First-principles data

Crystal & Symmetry & System & Method & Remark & Energy relative to the unstrained cell [meV/atom] \\
\hline
MoW$_3$O$_{12}$ & P4mm & under biaxial strain of -1.6% in the (001) plane & GGA-PBE & doubtful & 9.240 \\